Compound & Space group & Case & Method & Result & experiment \\
\hline
ordered Mg0.5Hg0.5S & P-4m2 & -2.4% biaxial strain in the (001) plane & r²SCAN & computed E_g 1.43 eV & - \\
AlYO3 & P3m1 & - & PBE & formation energy -2.97 eV/atom & AlYO3 (perovskite, Pnma): formation enthalpy = -1813.4 kJ/mol (298 K) \\
TiSnO4 & Cmmm & - & HSE06 & computed E_g 3.33 eV & - \\
B3PAsSb & Cm & - & r2SCAN+D3(BJ) & computed E_g 0.80 eV & - \\